formula; space group; theory; result
Sc₆PS₃; P2₁/m; r²SCAN; calculated Eg 0.0 eV
LiMnVO₄; Cmcm; r2SCAN+U; bulk modulus K 100 GPa
BaAg₆In₁₂; R3̄m; r²SCAN; "real part ε1 of the complex permittivity for 633 nm light -27; imaginary relative permittivity (2nk) at 633 nm 16"
SrAgRhF₆; P312; r²SCAN; effective mass of electrons 8.20 m₀
Cs2AgAuH6; I4/mmm; r²SCAN; "electric field gradient (EFG) Vzz at cesium nuclei 0.87 ×10²¹ V/m²; cesium electric field gradient (EFG) asymmetry parameter 0.00; magnitude of the Cs quadrupole coupling constant 0.072 MHz; highest ν_NQR(Cs) 0.015 MHz; electric field gradient (EFG) Vzz at silver nuclei -38.2 ×10²¹ V/m²; silver electric field gradient (EFG) asymmetry parameter 0.00"
Ba₂GeO₄; P2₁/m; r²SCAN; "band gap pressure coefficient 117 meV/GPa; calculated derivative of the band gap with respect to ln V -5.53 eV; calculated direct band gap deformation potential ∂Eg,dir/∂ln V -5.58 eV; bulk modulus −V(∂P/∂V) 47.1 GPa"
La₆PdZn₅; Cmmm; r²SCAN; "lightness (L*) 82; redness (a*) -3; CIELAB b* 1; CIELAB chroma C* 3"
TiFeRhAl; F4̄3m; r²SCAN; "electron effective mass mn* (density of states) 5.5 m₀; effective conduction band density of states (300 K) 3.2e+20 cm⁻³; energy separation between the two lowest conduction bands 0.00 eV; mh* 0.36 m₀; effective hole mass for density of states calculations 0.99 m₀; effective DOS Nv (T = 300 K) 2.5e+19 cm⁻³"
Ag₆AuGa; P4/mmm; r²SCAN; average imaginary part of the interband relative permittivity (800–2500 nm) 47
Sc₅TiCu₄; P4/mmm; r²SCAN; cell volume per atom 18 Å³/atom
BaFe₂C₂; I4/mmm; r²SCAN; "interband contribution to ε2 at 3 eV 6.9; interband contribution to ε2 at 5 eV 7.5"
Li₂V₂O₃(PO₄)₂; P2₁2₁2; r²SCAN; "avg. Bader charge (Li) 0.91 e; avg. Bader charge (V) 2.35 e; avg. Bader charge (P) 3.89 e; avg. Bader charge (O) -1.30 e"
Rb₂UCl₅F; Cm; r2SCAN+U shifted to the HSE06 gap; "direct optical absorption onset E_onset at 1 μm⁻¹ 5.26 eV; calculated absorption edge offset above Eg 1.87 eV; direct optical absorption onset E_onset at 10 μm⁻¹ 5.42 eV; direct contribution to the absorption coefficient at 589 nm 0.00 per μm; ideal PCE at 0.5 μm absorber thickness (direct transitions only) 0.4 %"
LaRhZn₄; F4̄3m; r²SCAN; "electric field gradient (EFG) Vzz at lanthanum nuclei 0.00 ×10²¹ V/m²; electric field gradient (EFG) Vzz at rhodium nuclei 0.00 ×10²¹ V/m²; electric field gradient (EFG) Vzz at zinc nuclei -1.33 ×10²¹ V/m²; zinc electric field gradient (EFG) asymmetry parameter 0.00; magnitude of the Zn quadrupole coupling constant 3.93 MHz; highest ν_NQR(Zn) 1.18 MHz"
Ca7RhN6; Ibam; r²SCAN; "second-order elastic constant C44 42.7 GPa; second-order elastic constant C55 35.6 GPa; second-order elastic constant C66 49.5 GPa"
Ca₂(CO₃)F₂; Pbcn; GW (G0W0@r2SCAN); "calculated direct gap Eg^dir 9.39 eV; quasiparticle residue at the top of the valence band 0.81; quasiparticle weight at the conduction band minimum 0.84"
Ca3SiN3H; C2/c; r2SCAN shifted to the HSE06 gap; "index of refraction at 589 nm along a principal axis tilted 22° from a 2.17; n (λ = 589 nm, E at 20° to c) 2.21; index of refraction for b-polarized light (589 nm) 2.23"
CaIn₈Bi₆; R3̄; HSE06; calculated band gap including spin-orbit coupling 0.00 eV
Cu₂Ga₂TeS₃; C2; GW (G0W0@r2SCAN); "quasiparticle residue at the top of the valence band 0.72; quasiparticle weight at the conduction band minimum 0.78"
BaSrZnAl; R3m; r2SCAN+rVV10; "real part ε1 of the complex permittivity for 633 nm light -7.4; imaginary relative permittivity (2nk) at 633 nm 8.9"
AuInS₂; P2/c; HSE06; "calculated direct gap Eg^dir 1.88 eV; calculated band gap including spin-orbit coupling 1.39 eV; calculated Eg^dir (with SOC) 1.79 eV"
Au₇GeBi₂; P4̄m2; r²SCAN; "reflectance at a wavelength of 450 nm 59 %; reflectance at a wavelength of 550 nm 67 %; reflectance at a wavelength of 633 nm 71 %; reflectance at a wavelength of 650 nm 72 %"
Sc₅Pd₆Cu; Immm; r²SCAN; "interband contribution to ε2 at 3 eV 7.6; interband contribution to ε2 at 5 eV 14"
Na3Ac3US8; R-3m; r2SCAN+rVV10 shifted to the HSE06 gap; "calculated absorption edge offset above Eg 0.05 eV; direct optical absorption onset E_onset at 10 μm⁻¹ 4.64 eV; direct contribution to the absorption coefficient at 589 nm 0.00 per μm; ideal PCE at 0.5 μm absorber thickness (direct transitions only) 5.7 %"